Simulation summary

InP, N–vacancy pair moving on the P sublattice, path: the lowest for long-range travel, charge -1 by DD-r²SCAN (remark: a rival form or path lies close; the same calculation in r2SCAN missed its lab check) → migration volume (positive if pressure raises the barrier) 9.0 Å³, slope of the migration barrier with tensile biaxial strain in the (001) plane (minimum over orientations) -180 meV/%, slope of the migration barrier with tensile biaxial strain in the (001) plane (maximum over orientations) 52 meV/%, slope of the migration barrier with tensile strain under uniaxial stress along [110] (minimum over orientations) -119 meV/%, slope of the migration barrier with tensile strain under uniaxial stress along [110] (maximum over orientations) 82 meV/%
rhombohedral LaAlO3, interstitial Ag (Ag_i) diffusion, path: the lowest for long-range travel, charge +2 by r2SCAN meta-GGA (remark: rough, as the host's stress is far from linear; depends on the cell's size; not checked against measurements) → migration volume (positive if pressure raises the barrier) 4.9 Å³
wurtzite ZnO [P63mc], Fe migration by the interstitial mechanism, path: the lowest for long-range travel within one plane, charge +2 by HSE06 hybrid DFT (remark: a rival form or path lies close; not checked against measurements) → migration volume (positive if pressure raises the barrier) 3.4 Å³
rutile GeO2 [No. 136], interstitial S (S_i) diffusion, path: the lowest for long-range travel along one line, charge +2 by HSE06 hybrid DFT (remark: a rival form or path lies close; not checked against measurements) → migration volume (positive if pressure raises the barrier) 1.7 Å³, slope of the migration barrier with tensile biaxial strain in the (001) plane -238 meV/%, slope of the migration barrier with tensile strain under uniaxial stress along [100] (minimum over orientations) -79 meV/%, slope of the migration barrier with tensile strain under uniaxial stress along [100] (maximum over orientations) -52 meV/%